Within r2SCAN+rVV10, the Ta6Ni30Cu6TlTe6(001) surface (Cmmm, No. 65) (nonmagnetic calculation) is found to have a surface energy of 0.23 J/m2.

Within DFT-r2SCAN, the Pb3Ge2Se6(11-23) surface (R-3c, No. 167) is found to have a surface energy of 0.21 J/m2.

Within DFT-r2SCAN, the HfTiPd2(100) surface (I4/mmm, No. 139) is found to have a surface energy of 1.75 J/m2.

The (010) surface of ZrWMo (Imma) was studied in DFT-PBEsol, where its surface energy equals 3.03 J/m2.

the ZnBe(CN2)2(101) surface (I-42d, No. 122) was studied in DFT-r2SCAN, where its surface energy equals 0.69 J/m2.

The (11-21) surface of ZrVZn4 (P63mc) was studied in DFT-r2SCAN, where its surface energy equals 1.79 J/m2.

Within DFT-r2SCAN, the (211) surface of SrLa2Se4 (I-42d) is found to have a surface energy of 0.66 J/m2.

The (10-10) surface of CaAg3HfTa3O12 (R3c) was studied in DFT-r2SCAN, where its surface energy equals 1.17 J/m2.

the CuO2(100) surface (P21/c, No. 14) was studied in r2SCAN+U+rVV10, where its surface energy equals 0.48 J/m2.

Within DFT-r2SCAN, the TaWTcC2N(10-10) surface (P3m1, No. 156) is found to have a surface energy of 2.89 J/m2.

Within DFT-r2SCAN, the Tl2Sc6Sb3Te6(0001) surface (P-31m, No. 162) is found to have a surface energy of 0.14 J/m2.

Within DFT-r2SCAN, the (001) surface of FeNi2Rh (P4/mmm) is found to have a surface energy of 2.52 J/m2.

the AlTiCS2(010) surface (Cmcm, No. 63) was studied in DFT-PBEsol, where its surface energy equals 0.02 J/m2.

the gamma-CuBe(100) surface was studied in DFT-r2SCAN, where its surface energy equals 2.08 J/m2.

Within DFT-r2SCAN, the HfNi(410) surface (Pnma, No. 62) (nonmagnetic calculation) is found to have a surface energy of 1.96 J/m2.

the TiVMoN3(10-10) surface (R3, No. 146) was studied in DFT-r2SCAN, where its surface energy equals 3.28 J/m2.